DFT results

ωB97M-V/SMD//B3LYP-D4 with no outer waters gives the aqueous [HgBr(H₂O)₄]⁺ ion (distorted square-pyramidal environment, total spin 0) a Hg IAO atomic charge of 1.37 e, an IAO-derived charge of ligand Br of -0.61 e, a mean IAO partial charge on the H₂O ligands of 0.06 e and a most positive IAO partial charge among the hydrogen atoms of 0.439 e.